[Meep, on r2SCAN+U with the gap of HSE06] Cr2SiO4 [Fddd]: extinction ratio of the wire-grid polariser at a wavelength of 248 nm = 2.1 dB, 248 nm transmittance as a wire-grid polarizer = 92 %
[Meep, on r2SCAN] GaMn₅ [Cmmm]: extinction ratio of the wire-grid polariser at a wavelength of 248 nm = 29.5 dB, 248 nm transmittance as a wire-grid polarizer = 48 %
[Meep, on r2SCAN] Ni₂PuGe₂ [I4/mmm], gap: HSE06, wavelength: 248, period: 100, width: 30, height: 225: extinction ratio of the wire-grid polariser at a wavelength of 248 nm = 57.2 dB, 248 nm transmittance as a wire-grid polarizer = 29 %
[Meep, on r2SCAN+rVV10] ThSbTe [P4/nmm]: extinction ratio of the wire-grid polariser at a wavelength of 248 nm = 31.5 dB, 248 nm transmittance as a wire-grid polarizer = 47 %
[Meep, on r2SCAN] OsLa₆O₁₂ [R-3], gap: own, wavelength: 248, period: 100, width: 30, height: 150: extinction ratio of the wire-grid polariser at a wavelength of 248 nm = 4.0 dB, 248 nm transmittance as a wire-grid polarizer = 86 %
[Meep, on r2SCAN] IrLuBa₂O₆ [Fm-3m]: extinction ratio of the wire-grid polariser at a wavelength of 248 nm = 4.6 dB, 248 nm transmittance as a wire-grid polarizer = 85 %
[Meep, on r2SCAN] In₅La [Immm]: extinction ratio of the wire-grid polariser at a wavelength of 248 nm = 18.1 dB, 248 nm transmittance as a wire-grid polarizer = 49 %
[Meep, on r2SCAN] Ni₅Fe₂ [C2/c]: extinction ratio of the wire-grid polariser at a wavelength of 248 nm = 18.8 dB, 248 nm transmittance as a wire-grid polarizer = 45 %
[Meep, on r2SCAN+rVV10] LiSb₄Se₇ [P-3m1]: extinction ratio of the wire-grid polariser at a wavelength of 248 nm = 23.1 dB, 248 nm transmittance as a wire-grid polarizer = 54 %
[Meep, on r2SCAN+rVV10] Sb₃Se₂ [R-3m]: extinction ratio of the wire-grid polariser at a wavelength of 248 nm = 19.1 dB, 248 nm transmittance as a wire-grid polarizer = 49 %
[Meep, on r2SCAN] Pd [Fm-3m]: extinction ratio of the wire-grid polariser at a wavelength of 248 nm = 17.9 dB, 248 nm transmittance as a wire-grid polarizer = 43 %
[Meep, on r2SCAN] SnAlPd₄Mg₂ [R-3m]: extinction ratio of the wire-grid polariser at a wavelength of 248 nm = 22.7 dB, 248 nm transmittance as a wire-grid polarizer = 44 %